Task: estimate the DFT-LDA result for a S atom occupying a Te lattice site (site 3 of 3) in a sheet of Sb$_{4}$Se$_{3}$Te$_{3}$ (on 1 of 6 sublattice sites).
Answer: ionization potential 5.2 eV

Q: What does HSE06 hybrid DFT give for the pyrite-type RuS$_{2}$ (0 0 1) surface (film 8.4 angstroms in thickness)?
A: The ionization potential is 5.7 eV.

Q: What does DFT (PBEsol) give for the rutile-type SiO$_{2}$ (1 0 0) surface (film 8.4 angstroms in thickness)?
A: The ionization potential is 8.7 eV.
Measurements on SiO2 (amorphous) find an ionisation energy of 9.4 eV.

Q: What does DFT-LDA give for a two-dimensional crystal of BiSbS$_{3}$ in #11 (2 ML)?
A: The ionization potential is 5.9 eV.

Q: What does r2SCAN meta-GGA give for the PbMgSe$_{2}$ (11-20) surface in #166 (film 6.1 angstroms in thickness)?
A: The ionization potential is 4.5 eV.

Task: estimate the B3LYP result for a two-dimensional crystal of MnZnCl$_{4}$ in #12 (2 ML).
Answer: ionization potential 7.9 eV

Q: What does DFT (PBE) give for the Zn$_{2}$SeS (11-20) surface in #156 (film 3.9 angstroms in thickness)?
A: The ionization potential is 6.1 eV.

Q: What does DFT (PBE) give for the In$_{3}$Al$_{2}$As$_{2}$Sb$_{3}$ (11-20) surface in #160 (film 6.7 angstroms in thickness)?
A: The ionization potential is 4.9 eV.

Q: What does r2SCAN meta-GGA give for the SiGe (10-10) surface in #166 (d$_{slab}$ = 5.7 Å, hydrogen termination)?
A: The ionization potential is 5.1 eV.

Task: estimate the DFT (PBEsol) result for the TlGaTe$_{2}$ (1 0 1) surface in #140 (film 10.5 angstroms in thickness).
Answer: ionization potential 4.7 eV

Q: What does HSE06@PBE give for the (11-20) surface of CaZn2As2 in P-3m1 (8.4 Å film)?
A: The ionization potential is 4.6 eV.

Task: estimate the DFT-LDA result for the TlSe (1 0 1) surface in #140 (film 5.2 angstroms in thickness).
Answer: ionization potential 4.8 eV

Q: What does PW91 give for the (11-20) surface of Cd2ZnTe3 in P3m1 (9.0 Å film)?
A: The ionization potential is 5.3 eV.

Q: What does DFT (PBEsol) give for the Zn$_{4}$S$_{3}$Se (11-20) surface in #156 (film 3.8 angstroms in thickness)?
A: The ionization potential is 6.1 eV.

Task: estimate the rev-vdW-DF2 result for a two-dimensional crystal of SnSb$_{2}$Te$_{4}$ in #166 (2 ML).
Answer: ionization potential 4.9 eV

Task: estimate the HSE06@PBE result for the GeSiO$_{4}$ (1 0 0) surface in #65 (film 9.2 angstroms in thickness).
Answer: ionization potential 9.2 eV

Task: estimate the DFT (PBE) result for a sheet of Sc4S3Se3.
Answer: ionization potential 6.5 eV

Task: estimate the DFT-LDA result for a two-dimensional crystal of ZrTiS$_{6}$ (remark: doubtful).
Answer: ionization potential 6.0 eV

Q: What does DFT (PBE) give for a two-dimensional crystal of SnHfPtSe$_{6}$?
A: The ionization potential is 5.7 eV.

Q: What does DFT (PBEsol) give for the GaAl$_{2}$P$_{3}$ (11-20) surface in #156 (film 7.7 angstroms in thickness)?
A: The ionization potential is 5.6 eV.

Q: What does PBE+D3(BJ) give for the In$_{2}$PSb (11-20) surface in #160 (film 4.4 angstroms in thickness)?
A: The ionization potential is 5.1 eV.

Task: estimate the DFT (PBE) result for a two-dimensional crystal of Bi$_{3}$SbTe$_{6}$.
Answer: ionization potential 5.3 eV

Q: What does DFT (PBE) give for a two-dimensional crystal of NbOBrI in #5 (2 ML)?
A: The ionization potential is 5.6 eV.

Task: estimate the HSEsol result for a (11-20) thin film of Na$_{2}$HCl (~7 Å thick ({110} of the parent cubic lattice), outermost Cl replaced by I).
Answer: ionization potential 6.0 eV